We ran r2SCAN+rVV10 on the reaction Zn(CH3COO)* + F* → Zn vacancy + ZnF(CH3COO)(g) at a top Zn atom (originally bonded to 4 F and 1 O) on fluorinated hexagonal wurtzite (P6_3mc) ZnO(10-10) with 11.9 F/nm² (surface area of 1.34 nm² per cell) (remark: not checked against measurements; the surface is metastable, as it has a lower form) and found that its desorption energy of the volatile etch product is 2.99 eV. When the reaction Al(NMe2)* + 2 F* → Al vacancy + AlF2(NMe2)(g) at a top Al atom (originally bonded to 3 O and 3 F) on fluorinated α-Al2O3(0001), θ(F) = 15.3 nm⁻² (surface area of 1.37 nm² per cell) is calculated with rev-vdW-DF2//r2SCAN+rVV10 (remark: not checked against measurements), the desorption energy of the volatile etch product is 2.88 eV.